Within PBE, a gallium substitutional on zinc (site 5 of 6) in monoclinic Se1 Te2 Zn3 (space group Cm) (with 5.56% gallium) is found to have a computed largest gap near E_F of 0.644 eV and a computed energy gap between occupied and unoccupied states of 0.000 eV.